Calculated properties

| compound | space group | case | theory | calculated energy band gap [eV] | experiment |
|---|---|---|---|---|---|
| (110) tetragonal Hf2TaIr surface | P4/mmm, no. 123 | d_slab = 9.2 Å | HSEsol | 0.00 | - |
| orthorhombic copper indium sulfide (CuInS2) | Pnma, no. 62 | (010) facet, d_slab = 9.5 Å | PBEsol | 0.52 | bulk CuInS2 (chalcopyrite): band gap = 1.5 eV (direct, rounded value) |
| (100) tetragonal ordered Mg0.2Cd0.8O surface | I-4, no. 82 | d_slab = 11.8 Å | HSE03 | 0.74 | - |
| monoclinic ordered WSe0.5Te1.5 | Pm, no. 6 | sheet, thickness 1 layer | r2SCAN-L | 0.00 | - |
| rhombohedral CaGaBSnO6 | R3, no. 146 | - | r2SCAN+D3(BJ)-ATM | 3.53 | - |
| Mg5Ag6Pb | C2/m | - | SG4 | 0.00 | - |
| (001) monoclinic In6GaSn2 surface | C2/m, no. 12 | d_slab = 10.1 Å | HSE06 | 0.00 | - |
| NiAu2Zn3 | - | (101) film, about 9 Å thick (on the ordered crystal's own axes), with Pd for the outermost Au | HSE06 | 0.00 | - |